Simulation summary

According to DFT-r2SCAN, orthorhombic BiCuO3 [Pnma, orthorhombic] has a specific heat capacity at 300 K of 0.304 J g⁻¹ K⁻¹.
According to DFT-r2SCAN, orthorhombic ZnGaAlO4 [Imma, orthorhombic] has a specific heat capacity at 300 K of 0.562 J g⁻¹ K⁻¹.